Calculated properties

formula & space group & system & functional & remark & result \\
\hline
silicon carbide (SiC) & F-43m & substitutional In on the Si site at the C-core 90° Shockley partial, Burgers vector 1/6⟨112⟩, line along ⟨110⟩, glide plane (111), core structure: glide set, with the double-period reconstruction, one defect per 12.3 Å of line & r²SCAN & this method missed its lab check in Si & E$_b$ to the dislocation (E$_b$ > 0 attractive), E$_F$ − E$_{VBM}$ = 0.52 eV 1.19 eV; E$_b$ to the dislocation (E$_b$ > 0 attractive), E$_F$ − E$_{VBM}$ = 1.72 eV 1.19 eV \\
silicon (Si) & Fd-3m & Hf interstitial at the interstitial-type Frank partial dislocation, Burgers vector 1/3⟨111⟩, line along ⟨110⟩, fault plane (111), core structure: 5/7 ring, with every atom fourfold, one defect per 15.4 Å of line & r²SCAN & this method missed its lab check & E$_b$ to the dislocation (E$_b$ > 0 attractive), E$_F$ − E$_{VBM}$ = 0.16 eV 1.62 eV; E$_b$ to the dislocation (E$_b$ > 0 attractive), E$_F$ − E$_{VBM}$ = 0.42 eV 1.84 eV \\